DFT results

HSE06+D3 gives an isolated sheet of monoclinic LiH<sub>2</sub>N (C2/c) (2L) a separation of the outermost nuclei along the surface normal of 8.607 Å and an average interlayer spacing of 5.217 Å.